Computed values

When Hf(Ga) in ordered Ga0.75Al0.25P (P-43m, no. 215) (ordered alloy) is calculated with DD-RSH-CAM, the minimum Hf–P interatomic distance in charge state +1 is 2.50 Å, the distance of the Hf atom from the lattice site, charge +1 is 0.02 Å, the minimum Hf–P interatomic distance in charge state 0 is 2.49 Å and the distance of the Hf atom from the lattice site, charge 0 is 0.02 Å.

We ran r2SCAN + Kubo-Greenwood on PBEsol geometries on random substitution of aluminum by vanadium in NiAl (Pm-3m, no. 221) (defect concentration 6% on the Al sublattice, 2.8 per 100 sites overall, FM starting configuration, frozen lattice, orientationally averaged) (remark: this functional tends to overestimate metals' moments) and found that its residual electrical resistivity of the up-spin subband alone (initial moments taken as spin up) is 81 μΩ cm and its single-spin-channel residual resistivity ρ_0 (spin antiparallel to the initial magnetisation) is 57 μΩ cm.

We ran HSE06 on r2SCAN geometries on an O atom (bonded to 2 Ga and 1 Zn; 2.99 Å from the defect) at an O vacancy holding one H (charge +1; as H on metal; the missing O was bonded to 1 Ga and 3 Zn; nearest metals Ga at 1.8 Å, Zn at 2.3 Å, Zn at 2.4 Å, Zn at 2.5 Å and Zn at 3.6 Å) in amorphous gallium zinc oxide with an atomic Ga:Zn ratio of 1:2 (remark: such values missed their lab check; a learned potential made the glass) and found that its NQCC C_Q for ¹⁷O is 6.08 MHz.

When the C(N)-Mg(Si) complex in beta-Si3N4 (P63/m, no. 176) (charge 0, spin 1/2, on the N site with 3 Si at a mean 1.73 Å, about C1 symmetry, nucleus: Mg with 3 N at 1.90 to 1.92 Å and 1 C at 2.27 Å, part of the defect, 2.27 Å from the atom with the most spin) is calculated with HSE06 (remark: the isotropic part lacks core polarization), the A_iso(²⁵Mg) is -5.01 MHz and the b(²⁵Mg) = (A∥ − a)/2 is -2.26 MHz.

When SiH3Cl* dissociation into SiH3* and Cl* on Si-terminated TaSi2(10-12) with 6.5 preadsorbed I atoms per nm² (periodic surface cell of 1.53 square nanometres) is calculated with harmonic transition-state theory on optB88-vdW//rev-vdW-DF2 (remark: the same calculation in rev-vdW-DF2 missed its lab check on clean surfaces' barriers; the surface itself rearranges; the layer rearranges into a higher form than its reference, and a lower one may exist; an adsorbed state may be short-lived; the barrier may be far too high, as the path may not begin at the reactant's lowest pose; the search may have missed a lower arrangement of the layer), the log10 of the site-normalized backward rate constant in s⁻¹ at unit coverages, 300 °C is 7.5.

We ran PBE0-D3(BJ)/SMD//B3LYP-D4 with 12 explicit outer waters on the aqueous half-reaction [Ce(C2H6O7P2)(H2O)7]²⁺ + e⁻ ⇌ [Ce(C2H6O7P2)(H2O)6]⁺ + H2O (ligand, in any protonation state: 1-hydroxyethane-1,1-diphosphonate) (remark: the method's mean absolute error on like measurements is 0.19 V) and found that its standard electrode potential vs SHE is 2.05 V.

When Ti(Mg) in MgO (net charge: +1, unpaired electrons: 1) is calculated with PBEsol (partly with r2SCAN force constants) + T-matrix (remark: not checked against measurements; the defect's scattering is probably a little low; a charged defect's resonance can depend on the cell's size; leaves out scattering by the defect's spin or reorientation; sensitive to a small gap between the defect's levels), the first (lowest) phonon-scattering resonance frequency, from phase shifts, whether sharp or broad is 11 THz.

We ran r2SCAN+rVV10 on the antipolar Pbca phase of HfO2 with La and V substituted on 3.12% and 3.12% of the cation sites, respectively (0 GPa, Hf30LaVO64 quasirandom supercell, single configuration) and found that its effective coordination number of oxygen is 3.4 and its d_mean(O), bond length is 2.123 Å.